When NaCe3S6 (sodium cerium sulfide) (Cmc21, #36) is calculated with r²SCAN, the magnetization M is 0.00 μ_B/atom.